crystal; case; theory; remark; result
carbon replacing one silicon atom in the topmost atomic plane of the nickel/silicon-terminated (111) surface of NiSi; indexed with b < a < c, C off-site after relaxation; rev-vdW-DF2; -; "C height above the topmost atoms of the clean surface 0.15 Å; displacement Δr of C from its nominal lattice site 2.01 Å; nearest C–Si separation 1.81 Å; nearest C–Ni separation 1.98 Å; Bader charge of the carbon atom -1.82 e; largest atomic displacement in the host lattice 0.82 Å"
Si-terminated MoSi2(10-11) slab (hexagonal bulk structure) with PF3 adsorbed; -; optB88-vdW//rev-vdW-DF2; the same calculation in rev-vdW-DF2 missed its lab check on binding energies; "harmonic free energy of adsorption at 10 Pa and 200 °C 0.27 eV; harmonic free energy of adsorption at 10 Pa and 300 °C 0.52 eV; harmonic free energy of adsorption at 10 Pa and 400 °C 0.78 eV"